First-principles data

## beta-Ga2O3 (C2/m), Al on Ga's site next to Mg on Ga's site, in its lowest form at each charge
HSEsol results
remark: the supercell may bias an open shell's anisotropy; not checked against measurements
biaxial strain coefficient of the formation energy, (001) plane, tensile strain positive, charge state q = 0: -11 meV/%
slope of defect formation energy vs. axial tensile strain, uniaxial stress in the [100] direction, q = 0: -1 meV/%

## alpha-quartz SiO2 (P3221), As on Si's site next to Mg on Si's site, in its lowest form at each charge
HSEsol results
remark: the supercell may bias an open shell's anisotropy; not checked against measurements
biaxial strain coefficient of the formation energy, (001) plane, tensile strain positive, charge state q = 0: -108 meV/%
rate of change of the formation energy with uniaxial-stress tensile strain along [100], q = 0, lowest value over orientations: -92 meV/%
rate of change of the formation energy with uniaxial-stress tensile strain along [100], q = 0, highest value over orientations: 17 meV/%

## theta-Al2O3 (C2/m), Ga on Al's site next to a vacancy of O, in its lowest form at each charge
HSE06 results
remark: the supercell may bias an open shell's anisotropy; not checked against measurements
strain derivative of the defect formation energy, dE_f/dε, for biaxial tension in the (001) plane, q = -1, E_F at the VBM: -3 meV/%
strain coefficient of the formation energy for uniaxial stress along [100], tension positive, charge state q = -1, E_F = VBM: -27 meV/%

## rutile GeO2 (P42/mnm), Os on Ge's site, in its lowest form at each charge
HSE06 results
remark: the supercell may bias an open shell's anisotropy; not checked against measurements
biaxial strain coefficient of the formation energy, (001) plane, tensile strain positive, charge state q = 0: -34 meV/%
slope of defect formation energy vs. axial tensile strain, uniaxial stress in the [100] direction, q = 0: -9 meV/%

## cubic yttrium sesquioxide, Ge_{Y}–Hf_{Y} center, lowest-energy configuration for each charge state
HSE06 results
remark: the supercell may bias an open shell's anisotropy; not checked against measurements
(dE_f/dε_∥)_min over orientations, (001) biaxial strain, tension positive, q = -1, E_F = E_VBM: -73 meV/%
maximum dE_f/dε over defect orientations for biaxial tensile strain in the (001) plane, q = -1, E_F at the VBM: 48 meV/%
strain sensitivity of the defect formation energy under [110] uniaxial tensile stress, signed minimum over orientations (q = -1, Fermi level at VBM): -53 meV/%
max. dE_f/dε over orientations (uniaxial stress ∥ [110], tensile ε > 0, q = -1, E_F = E_VBM): 63 meV/%

## baddeleyite-type hafnium(IV) oxide, Ba_{Hf}–Nb_{Hf} center, lowest-energy configuration for each charge state
r²SCAN results
remark: the pair may not be bound; the supercell may bias an open shell's anisotropy; not checked against measurements
strain derivative of the defect formation energy, dE_f/dε, for biaxial tension in the (001) plane, q = -3, E_F at the VBM: -489 meV/%
strain coefficient of the formation energy for uniaxial stress along [100], tension positive, charge state q = -3, E_F = VBM: -245 meV/%

## monoclinic ZrO2 (P21/c), Ca on Zr's site next to Nb on Zr's site, in its lowest form at each charge
DD-r2SCAN results
remark: the supercell may bias an open shell's anisotropy; not checked against measurements
strain derivative of the defect formation energy, dE_f/dε, for biaxial tension in the (001) plane, q = -2, E_F at the VBM: -174 meV/%
strain coefficient of the formation energy for uniaxial stress along [100], tension positive, charge state q = -2, E_F = VBM: -118 meV/%

## rhombohedral lanthanum aluminium oxide, Fe_{Al}, lowest-energy configuration for each charge state
r²SCAN results
remark: rough, as the host's stress is far from linear; the supercell may bias an open shell's anisotropy; not checked against measurements
biaxial strain coefficient of the formation energy, (001) plane, tensile strain positive, charge state q = 0: -144 meV/%
slope of defect formation energy vs. axial tensile strain, uniaxial stress in the [100] direction, q = 0: -32 meV/%

## C-type scandium sesquioxide, Al_{Sc}–N_{O} center, lowest-energy configuration for each charge state
r²SCAN results
remark: the supercell may bias an open shell's anisotropy; not checked against measurements
(dE_f/dε_∥)_min over orientations, (001) biaxial strain, tension positive, q = +2, E_F = E_VBM: -58 meV/%
maximum dE_f/dε over defect orientations for biaxial tensile strain in the (001) plane, q = +2, E_F at the VBM: 122 meV/%
strain sensitivity of the defect formation energy under [110] uniaxial tensile stress, signed minimum over orientations (q = +2, Fermi level at VBM): -68 meV/%
max. dE_f/dε over orientations (uniaxial stress ∥ [110], tensile ε > 0, q = +2, E_F = E_VBM): 85 meV/%

## Cu2O (Pn-3m), Cl on O's site next to Cl on O's site, in its lowest form at each charge
DD-r2SCAN results
remark: the supercell may bias an open shell's anisotropy; not checked against measurements
(dE_f/dε_∥)_min over orientations, (001) biaxial strain, tension positive, q = -1, E_F = E_VBM: -4 meV/%
maximum dE_f/dε over defect orientations for biaxial tensile strain in the (001) plane, q = -1, E_F at the VBM: 39 meV/%
strain sensitivity of the defect formation energy under [110] uniaxial tensile stress, signed minimum over orientations (q = -1, Fermi level at VBM): -42 meV/%
max. dE_f/dε over orientations (uniaxial stress ∥ [110], tensile ε > 0, q = -1, E_F = E_VBM): 64 meV/%

## bixbyite In2O3 (Ia-3), Ag on In's site, in its lowest form at each charge
r²SCAN results
remark: the supercell may bias an open shell's anisotropy; not checked against measurements
(dE_f/dε_∥)_min over orientations, (001) biaxial strain, tension positive, q = -1, E_F = E_VBM: -56 meV/%
maximum dE_f/dε over defect orientations for biaxial tensile strain in the (001) plane, q = -1, E_F at the VBM: -24 meV/%
strain sensitivity of the defect formation energy under [110] uniaxial tensile stress, signed minimum over orientations (q = -1, Fermi level at VBM): -26 meV/%
max. dE_f/dε over orientations (uniaxial stress ∥ [110], tensile ε > 0, q = -1, E_F = E_VBM): 10 meV/%

## rutile tin(IV) oxide, Ir_{Sn}, lowest-energy configuration for each charge state
r²SCAN results
remark: the supercell may bias an open shell's anisotropy; not checked against measurements
strain derivative of the defect formation energy, dE_f/dε, for biaxial tension in the (001) plane, q = +1, E_F at the VBM: 106 meV/%
strain coefficient of the formation energy for uniaxial stress along [100], tension positive, charge state q = +1, E_F = VBM: 21 meV/%

## calcium difluoride (Fm-3m, cubic), Na_{Ca}–Na_{Ca} center, lowest-energy configuration for each charge state
r²SCAN results
remark: the spin is unsure; the supercell may bias an open shell's anisotropy; not checked against measurements
minimum dE_f/dε over defect orientations for biaxial tensile strain in the (001) plane, charge state 0: -108 meV/%
largest (most positive or least negative) strain derivative of the formation energy among defect orientations, (001) biaxial tension, q = 0: 16 meV/%
rate of change of the formation energy with uniaxial-stress tensile strain along [110], q = 0, lowest value over orientations: -42 meV/%
rate of change of the formation energy with uniaxial-stress tensile strain along [110], q = 0, highest value over orientations: 8 meV/%